Calculated properties

r2SCAN+D4 gives Si$_{S}$ (4-fold site) in Bi$_{2}$OS$_{2}$ in Cmme, no. 67 (1/12 substitution) (remark: doubtful: the moment doesn't fit the electron count, so bands are partly filled on this k-mesh) a net spin magnetization integrated over the cell of 1.375 μB and a largest local spin magnetic moment μ$_{spin}$ of 0.514 μB. optPBE-vdW gives Ar$_{i}$[0] in CuBa$_{2}$Si$_{2}$O$_{7}$ in C2/c, no. 15 (24-atom supercell) a net spin magnetization integrated over the cell of 2 μB and a largest local spin magnetic moment μ$_{spin}$ of 0.600 μB. r2SCAN predicts that Te$_{Ni}$ in Ni$_{2}$SiO$_{4}$ in Fd$\bar{3}$m, no. 227 (1/8 substitution) has a net spin magnetization integrated over the cell of 14 μB and a largest local spin magnetic moment μ$_{spin}$ of 1.685 μB. PBEsol predicts that Cd substituting for Bi (site 1 of 2) in BiTaO4 in P-1 (1 in 4) (remark: doubtful: the moment doesn't fit the electron count, so bands are partly filled on this k-mesh) has a net spin magnetization integrated over the cell of 0.633 μB and a largest local spin magnetic moment μ$_{spin}$ of 0.100 μB. PBEsol gives Se$_{Al}$ in rocksalt AlN (1/27 substitution) (remark: doubtful) a net spin magnetization integrated over the cell of 0.185 μB and a largest local spin magnetic moment μ$_{spin}$ of 0.051 μB. LDA predicts that Ag substituting for Sn in 2H-SnS2 in P-3m1 (1 in 9) has a net spin magnetization integrated over the cell of 0.983 μB and a largest local spin magnetic moment μ$_{spin}$ of 0.161 μB. r2SCAN+D3(BJ) predicts that P$_{O}$ in antifluorite Li$_{2}$O (1/16 substitution) has a net spin magnetization integrated over the cell of 1 μB and a largest local spin magnetic moment μ$_{spin}$ of 0.395 μB. HLE16 gives N$_{O}$ (site 4 of 6) in MnRbO$_{2}$ in P$\bar{1}$, no. 2 (1/12 substitution) (remark: not the ground state; doubtful) a net spin magnetization integrated over the cell of 23 μB and a largest local spin magnetic moment μ$_{spin}$ of 4.083 μB. HSE06 gives Sb$_{Se}$ in Cd$_{6}$SSe$_{2}$Te$_{3}$ in C222, no. 21 (1/4 substitution) (remark: doubtful) a net spin magnetization integrated over the cell of 1 μB. r2SCAN-L gives P$_{O}$ (site 1 of 2) in ramsdellite-type TiO$_{2}$ (1/16 substitution) a net spin magnetization integrated over the cell of 1 μB and a largest local spin magnetic moment μ$_{spin}$ of 0.367 μB. PBEsol predicts that Bi$_{Si}$ in GaLiSi$_{2}$O$_{6}$ clinopyroxene in C2/c, no. 15 (1/8 substitution) has a net spin magnetization integrated over the cell of 1 μB and a largest local spin magnetic moment μ$_{spin}$ of 0.213 μB. PBEsol predicts that V$_{F}$[0] in CdKCO$_{3}$F in P$\bar{6}$c2, no. 188 (42-atom supercell) has a net spin magnetization integrated over the cell of 1 μB and a largest local spin magnetic moment μ$_{spin}$ of 0.054 μB. r2SCAN gives P$_{O}$ (site 1 of 3) in a sheet of SnI$_{2}$O$_{6}$F$_{2}$ (1/18 substitution) a net spin magnetization integrated over the cell of 1 μB and a largest local spin magnetic moment μ$_{spin}$ of 0.570 μB. HSE06 predicts that As$_{S}$ in ordered ZnS$_{0.25}$Se$_{0.5}$Te$_{0.25}$ in R3m, no. 160 (1/4 substitution) (remark: doubtful) has a net spin magnetization integrated over the cell of 0.000 μB and a largest local spin magnetic moment μ$_{spin}$ of 0.000 μB. r2SCAN+rVV10 gives a neutral N-on-C antisite (site 1 of 2) in K3ReC4N4O2 in P-1 (28-atom cell) a net spin magnetization integrated over the cell of 1 μB. LDA gives Cr$_{Ge}$ in GeS$_{2}$ in P4$_{2}$/nmc, no. 137 (1/8 substitution) (remark: doubtful: the moment doesn't fit the electron count, so bands are partly filled on this k-mesh) a net spin magnetization integrated over the cell of 0.889 μB and a largest local spin magnetic moment μ$_{spin}$ of 0.949 μB. r2SCAN gives S$_{O}$ (2-fold site) in Fe$_{2}$BaB$_{2}$O$_{7}$ in R32, no. 155 (1/28 substitution) (remark: not the ground state) a net spin magnetization integrated over the cell of 40 μB and a largest local spin magnetic moment μ$_{spin}$ of 3.869 μB. r2SCAN gives Hg substituting for Na (7-fold site) in Na3VF6 in P21/c (8.33% Hg) a net spin magnetization integrated over the cell of 7 μB and a largest local spin magnetic moment μ$_{spin}$ of 1.494 μB. r2SCAN+rVV10 predicts that Cr substituting for Ga in Ga2Te5 in I4/m (1 in 8) has a net spin magnetization integrated over the cell of 3 μB and a largest local spin magnetic moment μ$_{spin}$ of 3.414 μB. r2SCAN+D3(BJ) predicts that Ir$_{Mg}$ in wurtzite MgSe (1/36 substitution) has a net spin magnetization integrated over the cell of 3 μB and a largest local spin magnetic moment μ$_{spin}$ of 1.737 μB. rVV10 gives Mn$_{6}$Ca$_{3}$S$_{2}$I$_{16}$ in C2/m, no. 12 (two dopants in close proximity) a net spin magnetization integrated over the cell of 28 μB, a largest local spin magnetic moment μ$_{spin}$ of 4.506 μB and a pair binding energy (negative = bound) of -0.519 eV. PBEsol gives V$_{Sb}$[0] in AlGaNSb in Cc, no. 9 (40-atom supercell) (remark: doubtful) a net spin magnetization integrated over the cell of 0.401 μB and a largest local spin magnetic moment μ$_{spin}$ of 0.037 μB. r2SCAN+rVV10 gives Vac$_{I}$[0] in VNbI$_{6}$ in P$\bar{3}$1m, no. 162 (24-atom supercell) a net spin magnetization integrated over the cell of 5 μB and a largest local spin magnetic moment μ$_{spin}$ of 2.571 μB. PBEsol gives Na$_{i}$[0] in LaNa$_{3}$Cl$_{6}$ in R$\bar{3}$, no. 148 (30-atom supercell) (remark: doubtful: the moment doesn't fit the electron count, so bands are partly filled on this k-mesh) a net spin magnetization integrated over the cell of 0.875 μB and a largest local spin magnetic moment μ$_{spin}$ of 0.225 μB.